the reaction COOH* → CO2* + H* on Ru(10-11); r2SCAN+rVV10//rev-vdW-DF2 (remark: not checked against measurements); reaction energy (each species adsorbed separately) -0.46 eV
reaction Mo((CH3)3CN)2Cl2* → Mo(CH3C(CH2)(CH3)N)((CH3)3CN)Cl2* + H* on Mo(110) precovered with 6.8 N per nm², 1.75 nm² cell; r2SCAN+rVV10//rev-vdW-DF2 (remark: this method puts whole depositions too far uphill; the surface itself rearranges; the layer rearranges into a higher form than its reference, and a lower one may exist; it may split as it lands); reaction energy (each species adsorbed separately) -0.28 eV